DFT results

- InGaZnO4 with an amorphous structure, O atom (bonded to 2 In, 1 Ga and 1 Zn; 2.99 Å from the defect) at an O vacancy holding two H (charge +2; as one H on metal and a hydroxyl; the missing O was bonded to 1 In, 1 Ga and 1 Zn; nearest metals Ga at 1.8 Å, In at 2.4 Å, Zn at 2.5 Å, Zn at 3.0 Å and Ga at 3.6 Å): LAK on r2SCAN geometries (remark: such values missed their lab check; a learned potential made the glass) electric quadrupole coupling constant C_Q of the O-17 nucleus -1.93 MHz